Simulation summary

## substitutional Ta_Ti at the 180° domain boundary on (100) in tetragonal BaTiO3, with a and b clamped to SrTiO3, charge +1, defect at (0.5, 0.5, 0.5) of the non-polar parent's cell, one defect per 65 Å² of wall
r²SCAN+rVV10 results
remark: not checked against measurements; uncorrected for its images' field, which can attract the wall
E_bind (defect–wall, positive when attractive): 0.006 eV
unsigned energy difference of the defect between the two domains: 0.000 eV

## β-silicon nitride, point defect Au_i
r²SCAN results
d_NN(Au–N) at q = +1: 2.37 Å
d_NN(Au–Si) at q = -1: 2.62 Å